## underdense amorphous InGaZnO4 of density 4.75 g/cm³, In atom (bonded to 6 O; 3.64 Å from the defect) at interstitial H (charge +1; as a hydroxyl; nearest metals Ga at 2.4 Å, Zn at 2.6 Å, In at 2.7 Å, Ga at 3.2 Å and Zn at 3.3 Å)
LAK on r2SCAN geometries results
remark: such values missed their lab check, which had only other elements; a learned potential made the glass; includes a lasting rearrangement of the glass
quadrupole coupling C_Q of ¹¹⁵In: -190 MHz

## In-Ga-O in the amorphous phase (In:Ga at. ratio 2:1), In atom (bonded to 6 O at 2.09 to 2.40 Å), defect-free, melt-quenched sample 6
r²SCAN results
remark: such values missed their lab check, which had only other elements; a learned potential made the glass; the sign means little, as η is near 1
quadrupole coupling C_Q of ¹¹⁵In: 124 MHz
field-gradient asymmetry η: 0.97

## a-In–Ga–Zn–O with cation ratio In:Ga:Zn = 3:2:1, In atom (bonded to 5 O at 2.06 to 2.17 Å), defect-free, melt-quenched sample 3
HSE06 on r2SCAN geometries results
remark: such values missed their lab check, which had only other elements; a learned potential made the glass
quadrupole coupling C_Q of ¹¹⁵In: 158 MHz

## In2O3 in the amorphous phase, In atom (bonded to 6 O; to 5 O without the defect; 2.38 Å from the defect) at interstitial H (charge -1; as a hydroxyl; nearest metals In at 2.4 Å, In at 2.6 Å, In at 2.6 Å, In at 2.9 Å and In at 2.9 Å)
LAK on r2SCAN geometries results
remark: such values missed their lab check, which had only other elements; a learned potential made the glass; it may ionize in a larger cell; metals trap two of the electrons, and in HSE06 such forms are almost never as stable as charge +1; includes a lasting rearrangement of the glass
quadrupole coupling C_Q of ¹¹⁵In: 293 MHz

## a-In–Ga–Zn–O with cation ratio In:Ga:Zn = 2:1:3, In atom (bonded to 5 O; to 4 O without the defect; 2.11 Å from the defect) at an O vacancy (charge +2; the missing O was bonded to 3 In and 1 Zn; nearest metals In at 2.1 Å, In at 2.4 Å, In at 2.7 Å, Zn at 2.8 Å and Zn at 3.4 Å)
LAK on r2SCAN geometries results
remark: such values missed their lab check, which had only other elements; a learned potential made the glass; includes a lasting rearrangement of the glass
quadrupole coupling C_Q of ¹¹⁵In: -313 MHz

## amorphous In-Zn oxide (In:Zn = 5:1), In atom (bonded to 4 O and 1 H; to 5 O without the defect; 2.00 Å from the defect) at an O vacancy holding one H (charge +1; as H on metal; the missing O was bonded to 2 In and 1 Zn; nearest metals Zn at 1.9 Å, In at 2.2 Å, In at 2.5 Å, Zn at 3.2 Å and In at 3.2 Å)
r²SCAN results
remark: such values missed their lab check, which had only other elements; a learned potential made the glass
quadrupole coupling C_Q of ¹¹⁵In: -201 MHz
field-gradient asymmetry η: 0.47

## a-In–Ga–Zn–O with cation ratio In:Ga:Zn = 1:4:1, In atom (bonded to 5 O and 1 H; to 5 O without the defect; 1.90 Å from the defect) at an O vacancy holding one H (charge -1; as H on metal; the missing O was bonded to 1 In, 1 Ga and 1 Zn; nearest metals Ga at 1.5 Å, In at 1.8 Å, Zn at 2.3 Å, In at 3.4 Å and Ga at 3.6 Å)
LAK on r2SCAN geometries results
remark: such values missed their lab check, which had only other elements; a learned potential made the glass; metals trap two of the electrons, and in HSE06 such forms are almost never as stable as charge +1
quadrupole coupling C_Q of ¹¹⁵In: -114 MHz

## In-Ga-O in the amorphous phase (In:Ga at. ratio 3:1), In atom (bonded to 5 O; 3.69 Å from the defect) at interstitial H (charge -1; as H on metal; nearest metals In at 1.8 Å, In at 1.9 Å, In at 2.9 Å, In at 3.2 Å and In at 3.3 Å)
LAK on r2SCAN geometries results
remark: such values missed their lab check, which had only other elements; a learned potential made the glass; usually not the lowest form at this charge
quadrupole coupling C_Q of ¹¹⁵In: 256 MHz

## In-Zn-O in the amorphous phase (In:Zn at. ratio 1:2), In atom (bonded to 5 O; to 6 O without the defect; 2.28 Å from the defect) at an O vacancy holding one H (charge -1; as H on metal; the missing O was bonded to 1 In and 3 Zn; nearest metals Zn at 1.9 Å, Zn at 2.1 Å, In at 2.3 Å, Zn at 2.4 Å and Zn at 2.8 Å)
HSE06 on r2SCAN geometries results
remark: such values missed their lab check, which had only other elements; a learned potential made the glass; it may ionize in a larger cell; metals trap two of the electrons, and in HSE06 such forms are almost never as stable as charge +1
quadrupole coupling C_Q of ¹¹⁵In: 329 MHz

## amorphous In-Zn oxide (In:Zn = 1:1), In atom (bonded to 6 O; 3.61 Å from the defect) at interstitial H (charge -1; as H on metal; nearest metals Zn at 1.6 Å, Zn at 1.7 Å, In at 3.3 Å, Zn at 3.5 Å and In at 3.6 Å)
r²SCAN results
remark: such values missed their lab check, which had only other elements; a learned potential made the glass; usually not the lowest form at this charge
quadrupole coupling C_Q of ¹¹⁵In: -179 MHz
field-gradient asymmetry η: 0.80

## In-Ga-O in the amorphous phase (In:Ga at. ratio 1:1), In atom (bonded to 6 O; 3.54 Å from the defect) at an O vacancy holding two H (charge +2; as one H on metal and a hydroxyl; the missing O was bonded to 2 In and 1 Ga; nearest metals Ga at 1.8 Å, In at 2.3 Å, In at 2.9 Å, In at 3.7 Å and Ga at 3.7 Å)
LAK on r2SCAN geometries results
remark: such values missed their lab check, which had only other elements; a learned potential made the glass
quadrupole coupling C_Q of ¹¹⁵In: 174 MHz

## a-In–Ga–Zn–O with cation ratio In:Ga:Zn = 10:1:1, In atom (bonded to 6 O; 2.72 Å from the defect) at interstitial H (charge +1; as a hydroxyl; nearest metals In at 2.4 Å, In at 2.6 Å, In at 2.7 Å, In at 2.8 Å and In at 3.1 Å)
HSE06 on r2SCAN geometries results
remark: such values missed their lab check, which had only other elements; a learned potential made the glass; the sign means little, as η is near 1
quadrupole coupling C_Q of ¹¹⁵In: -266 MHz

## a-In–Ga–Zn–O with cation ratio In:Ga:Zn = 3:1:1, In atom (bonded to 5 O; 3.24 Å from the defect) at an O vacancy (charge +2; the missing O was bonded to 1 In, 1 Ga and 1 Zn; nearest metals In at 2.1 Å, Ga at 2.1 Å, Zn at 2.4 Å, In at 3.2 Å and Ga at 3.3 Å)
HSE06 on r2SCAN geometries results
remark: such values missed their lab check, which had only other elements; a learned potential made the glass
quadrupole coupling C_Q of ¹¹⁵In: -152 MHz

## a-In–Ga–Zn–O with cation ratio In:Ga:Zn = 2:1:1, In atom (bonded to 6 O; 3.38 Å from the defect) at an O vacancy (charge +2; the missing O was bonded to 2 In and 1 Ga; nearest metals In at 2.0 Å, In at 2.3 Å, Ga at 2.5 Å, In at 3.1 Å and In at 3.4 Å)
LAK on r2SCAN geometries results
remark: such values missed their lab check, which had only other elements; a learned potential made the glass; includes a lasting rearrangement of the glass
quadrupole coupling C_Q of ¹¹⁵In: 173 MHz

## In-Ga-O in the amorphous phase (In:Ga at. ratio 1:2), In atom (with a share of the trapped electrons; neighbours O at 2.12, 2.14 and 2.16 Å; nearest metal Ga at 2.74 Å; 1.78 Å from the defect) at an O vacancy (charge 0; the missing O was bonded to 2 In and 1 Ga; nearest metals In at 1.8 Å, Ga at 1.8 Å, In at 2.5 Å, Ga at 3.6 Å and Ga at 3.6 Å)
HSE06 on r2SCAN geometries results
remark: such values missed their lab check, which had only other elements; a learned potential made the glass
quadrupole coupling C_Q of ¹¹⁵In: -287 MHz
field-gradient asymmetry η: 0.52

## amorphous In-Ga-Zn oxide (In:Ga:Zn = 2:3:1), In atom (bonded to 5 O at 2.11 to 2.26 Å), defect-free, quenched sample 6
r²SCAN results
remark: such values missed their lab check, which had only other elements; a learned potential made the glass; the sign means little, as η is near 1
quadrupole coupling C_Q of ¹¹⁵In: 159 MHz
field-gradient asymmetry η: 0.96

## In-Zn-O in the amorphous phase (In:Zn at. ratio 2:1), In atom (bonded to 5 O; 3.33 Å from the defect) at interstitial H (charge +1; as a hydroxyl; nearest metals Zn at 2.4 Å, In at 2.6 Å, In at 2.7 Å, In at 2.7 Å and Zn at 3.0 Å)
r²SCAN results
remark: such values missed their lab check, which had only other elements; a learned potential made the glass; includes a lasting rearrangement of the glass
quadrupole coupling C_Q of ¹¹⁵In: -207 MHz
field-gradient asymmetry η: 0.74

## a-In–Ga–Zn–O with cation ratio In:Ga:Zn = 2:1:2, In atom (bonded to 5 O; 4.00 Å from the defect) at an O vacancy holding one H (charge +1; as H on metal; the missing O was bonded to 1 In, 1 Ga and 1 Zn; nearest metals Ga at 1.7 Å, In at 2.3 Å, Zn at 2.4 Å, In at 3.3 Å and Zn at 3.3 Å)
HSE06 on r2SCAN geometries results
remark: such values missed their lab check, which had only other elements; a learned potential made the glass
quadrupole coupling C_Q of ¹¹⁵In: 189 MHz

## amorphous In-Ga-Zn oxide (In:Ga:Zn = 1:2:1), In atom (bonded to 5 O; 3.61 Å from the defect) at an O vacancy (charge +2; the missing O was bonded to 2 Ga and 1 Zn; nearest metals Ga at 2.5 Å, Zn at 2.7 Å, Ga at 2.7 Å, Ga at 2.9 Å and Ga at 3.1 Å)
r²SCAN results
remark: such values missed their lab check, which had only other elements; a learned potential made the glass
quadrupole coupling C_Q of ¹¹⁵In: -105 MHz
field-gradient asymmetry η: 0.59

## a-In–Ga–Zn–O with cation ratio In:Ga:Zn = 4:1:1, In atom (bonded to 6 O at 2.07 to 2.51 Å), defect-free, melt-quenched sample 7
r²SCAN results
remark: such values missed their lab check, which had only other elements; a learned potential made the glass; the sign means little, as η is near 1
quadrupole coupling C_Q of ¹¹⁵In: 93 MHz
field-gradient asymmetry η: 0.95

## amorphous In-Zn oxide (In:Zn = 1:5), In atom (bonded to 4 O; 3.93 Å from the defect) at an O vacancy (charge 0; the missing O was bonded to 2 In and 2 Zn; nearest metals In at 1.2 Å, Zn at 2.0 Å, In at 2.5 Å, Zn at 2.7 Å and Zn at 3.6 Å)
HSE06 on r2SCAN geometries results
remark: such values missed their lab check, which had only other elements; a learned potential made the glass
quadrupole coupling C_Q of ¹¹⁵In: -182 MHz

## a-In–Ga–Zn–O with cation ratio In:Ga:Zn = 1:1:2, In atom (with a share of the trapped electrons; neighbours O at 2.15, 2.15, 2.22 and 2.31 Å; H at 2.37 Å; nearest metal Ga at 2.74 Å; 2.03 Å from the defect) at an O vacancy holding one H (charge -1; as H on metal; the missing O was bonded to 1 In, 1 Ga and 2 Zn; nearest metals In at 2.0 Å, Zn at 2.0 Å, Zn at 2.1 Å, Ga at 2.2 Å and Zn at 3.4 Å)
r²SCAN results
remark: such values missed their lab check, which had only other elements; a learned potential made the glass; metals trap two of the electrons, and in HSE06 such forms are almost never as stable as charge +1
quadrupole coupling C_Q of ¹¹⁵In: -223 MHz
field-gradient asymmetry η: 0.20

## a-In–Ga–Zn–O with cation ratio In:Ga:Zn = 5:1:6, In atom (bonded to 4 O and 1 H; to 6 O without the defect; 2.05 Å from the defect) at an O vacancy holding one H (charge -1; as H on metal; the missing O was bonded to 4 In; nearest metals In at 1.5 Å, In at 2.1 Å, In at 2.2 Å, In at 2.5 Å and Zn at 3.7 Å)
r²SCAN results
remark: such values missed their lab check, which had only other elements; a learned potential made the glass; it may ionize in a larger cell; metals trap two of the electrons, and in HSE06 such forms are almost never as stable as charge +1
quadrupole coupling C_Q of ¹¹⁵In: 300 MHz
field-gradient asymmetry η: 0.71

## In-Ga-O in the amorphous phase (In:Ga at. ratio 1:5), In atom (bonded to 5 O at 2.07 to 2.30 Å), defect-free, melt-quenched sample 3
HSE06 on r2SCAN geometries results
remark: such values missed their lab check, which had only other elements; a learned potential made the glass
quadrupole coupling C_Q of ¹¹⁵In: 96 MHz

## a-In–Ga–Zn–O with cation ratio In:Ga:Zn = 1:3:2, In atom (bonded to 6 O at 2.10 to 2.38 Å), defect-free, melt-quenched sample 8
r²SCAN results
remark: such values missed their lab check, which had only other elements; a learned potential made the glass
quadrupole coupling C_Q of ¹¹⁵In: -148 MHz
field-gradient asymmetry η: 0.25